Simulation summary

formula; symmetry; case; functional; remark; result
BeTl2TiTe4; Fmm2; -; DFT-r2SCAN; -; harmonic mean of the directional hole effective masses 0.579 m_e
NpI3; P6_3/m; -; DFT-HSE06; -; effective mass of electrons 0.79 m_e
ZrWGe; I4/mmm; -; MACE-MPA-0 (machine-learned potential); -; "stiffness matrix element C44 85.78 GPa; Poisson's ratio (Hill) 0.345"
Ca2AgBiSe4; P2/m; -; DFT-HSE06; -; calculated band gap 1.56 eV
Ti4PdCu; I422; -; DFT-PBEsol; -; "DOS near E_F (about ±0.2 eV) 1.417 states/eV per atom; structural energy difference relative to the P4/mmm form 119.9 meV atom⁻¹"
InSb3S2Te4; Pm; biaxial ε_∥ = -2%, (001) plane; TASK; -; calculated band gap 0.46 eV
CuCdGe2As4; I-4; -; MACE-MPA-0 (machine-learned potential); -; volume 24.2 A^3/atom
HfSn2S5Se; Cm; -; r²SCANh; -; calculated band gap 1.44 eV
CuSnBi; R-3m; under 3 GPa; DFT-HSE06; -; calculated band gap 0.00 eV
La2YIn3S6; C2/m; -; DFT-HSE06; -; effective mass of electrons 0.72 m_e
spinel ZnGa2O4; Fd-3m; +0.8% uniaxial strain along [001]; PET-OMAD-S (machine-learned potential); -; volume 10.4 A^3/atom
RbIn2TlSe4; P-6m2; -; DFT-PBEsol; -; effective mass of electrons 0.28 m_e
MgCd6ZnS8; P-42m; under 1 GPa; GW (G0W0 from r²SCAN); -; calculated direct band gap 2.689 eV
LaAu2Hg2; I4/mmm; -; MACE-MPA-0 (machine-learned potential); without LO-TO splitting; highest phonon wavenumber at q = 0 (without LO–TO splitting) 132 cm^-1
BaSrAg2O8; P1; -; DFT-r2SCAN; -; volume 15.1 A^3/atom
Pd7Al; I4/mmm; same cell size and shape as Ag7Al; DFT (LDA); -; DOS near E_F (about ±0.2 eV) 1.350 states/eV per atom
BaAs2O6; C2/c; under uniaxial strain of -1.5% in the [001] direction; DFT-HSE06; -; "longest O bond length in the first coordination shell 1.883 angstrom; mean strain normal to the load axis 0.439 %"
VW3S7Te; P3m1; -; TASK; -; magnetic moment per atom 0.08 μ_B/atom
Mg4Te2I3Br; Cm; -; PBEsol+D3; -; harmonic mean of the directional hole effective masses 0.394 m_e
ZnAl2SnO6; R3; R3 order with 100% unlike pairs; HSE06+BSE; -; index of refraction n at a wavelength of 589 nm accounting for electron-hole attraction 1.911
Bi2FeScO6; P4/mmm; -; SCAN; -; magnetic moment per atom 0.19 μ_B/atom
SrSb4O6Br2; I4/mmm; -; r²SCAN+D3(BJ); -; volume 17.7 A^3/atom
V11Cu; Immm; -; N12; doubtful: the average over energy may be far from the value at the Fermi level itself, and can even change the other way; DOS near E_F (about ±0.4 eV) 1.343 states/eV per atom
CsNaBr2; P4/nmm; biaxial ε_∥ = +1.5%, (001) plane; HSE06+BSE; -; index of refraction n at a wavelength of 589 nm accounting for electron-hole attraction 1.824
Rh4NiCu; P3m1; -; PET-OMat-S (machine-learned potential); -; enthalpy of formation 0.07 eV atom⁻¹
HfSe2; R-3m; -; PET-OMat-S+D3(BJ) (machine-learned potential); -; volume 24.9 A^3/atom
Mg2Au3Ag4; C2/m; -; DFT (LDA); -; calculated band gap 0.00 eV
VZnHgGa; I4/mmm; -; PET-OMat-S (machine-learned potential); -; "v_t (polycrystal) 1.948 km s⁻¹; θ_D from elastic constants 256.7 K"
LaCN2Cl; P21/m; -3.6% biaxial strain in the (001) plane; DFT-PBEsol; -; "E_strain 28.06 meV atom⁻¹; mean biaxial stress (tension positive) -8.198 GPa"
La2SbSe; Fd-3m; -; r²SCAN+rVV10; -; calculated band gap 0.00 eV
MgZnHg2Te4; I-42m; -; DFT-PBEsol; -; enthalpy of formation -0.37 eV atom⁻¹
Y2OS2; P2_1/c; -; SevenNet-0 (machine-learned potential); -; enthalpy of formation -2.64 eV atom⁻¹